First-principles data

| Compound | Symmetry | Case | Method | Remark | Result |
|---|---|---|---|---|---|
| SiGe:Mg (F-43m, N_Mg = 3.7×10²⁰ cm⁻³, 1.56% of Ge sites) | - | ordered alloy, periodic array of neutral dopants, at the undoped r2SCAN lattice, no spin-orbit coupling | r2SCAN meta-GGA | not checked against measurements; its carriers are neither clearly free nor bound | shift of the conduction band edge on doping (aligned at the host's cores) 0.034 eV; spectral weight kept by the conduction band edge 98 %; share of the conduction band edge on Mg 0.2 %; spin splitting of the conduction band edge (minority minus majority) 0.007 eV |
| reaction Al(CH3)3* → Al(CH3)2* + CH3* on Al-terminated θ-CuAl2(001) precovered with 1.1 iPr-amd per nm² | - | 1.83 nm² cell, iPr-amd: N,N'-diisopropylacetamidinate | harmonic transition-state theory on r2SCAN+rVV10//rev-vdW-DF2 | the same calculation in rev-vdW-DF2 missed its lab check on clean surfaces' barriers | log10 of the forward rate constant in s⁻¹ (200 °C) 8.3; log10 of the forward rate constant in s⁻¹ (300 °C) 8.9; log10 of the forward rate constant in s⁻¹ (400 °C) 9.4; log10 of the backward rate constant in s⁻¹ (300 °C, per site at unit coverages) 8.0; log10 of the reaction probability per collision from the gas (300 °C, if the layer doesn't block it) -0.1 |
| wurtzite ZnO alloyed with Li and Ga at 16.7% and 16.7% of the cation sites, respectively | - | stress-free, one quasi-random Zn32Li8Ga8O48 cell, lowest unconstrained path found for polarization reversal in 48 formula units | HSE06 on r2SCAN+rVV10 geometries | - | theoretical band gap (at the transition state) 2.36 eV |
| RuSi | Pm-3m | added Li atom, having taken the site of one Si, which it pushed off | r2SCAN meta-GGA | - | magnetic moment of Li 0 μB; relaxation volume 19.1 Å³; shortest Li-Si distance 2.10 Å; shortest Li-Ru distance 2.37 Å |
| HfZrO4 | Pc | Ti–Sc complex (Ti_Hf–Sc_Hf), polar orthorhombic phase, Hf and Zr in alternate (001) planes, charge 0, spin 1/2, about C1 symmetry, nucleus: Zr with 7 O at 2.03 to 2.26 Å, 3.16 Å from the atom with the most spin | r2SCAN on HSE06 geometries | hardly checked against measurements for such a metal; a lower, rearranged state exists; the isotropic part lacks core polarization; in a test radical the isotropic part was over 25% off the all-electron value | axial ⁹¹Zr hyperfine coupling b (A∥ = a + 2b) -0.32 MHz |
| isolated slab with 6 metal-atom layers built from bulk P21/c ZrO2 in the (001) orientation | - | 2×1 cell, bare, doped with 2 In for Zr and 1 O vacancy per 54 Å² cell, dopants in the middle layers | PBEsol on r2SCAN+rVV10 geometries | not checked against measurements; the doped film is only metastable | solution energy (taking up bixbyite In2O3 and giving off monoclinic ZrO2) 0.894 eV per In; magnitude of the change on doping in the vacuum-level step 0.29 eV |
| α-Ga2O3 (R-3c) doped with Hf on 3.12% of the Ga sites (1.3×10²¹ cm⁻³) | - | periodic array of neutral dopants, at the undoped r2SCAN lattice, no spin-orbit coupling | r2SCAN meta-GGA | the same calculation in HSE06 missed its lab check | optical effective mass (undoped host with as many electrons in rigid bands) 0.438 m_e; unscreened plasma energy (undoped host with as many electrons in rigid bands) 2.02 eV |
| single In atom on unsupported monolayer hexagonal BN with one B vacancy at 2% equibiaxial tensile strain | - | - | r2SCAN+rVV10 | this method missed its lab check | energy relative to an adatom on the pristine sheet (at its deepest site) -5.63 eV; energy relative to an adatom on the pristine sheet (at the transition state for passing through) -4.92 eV |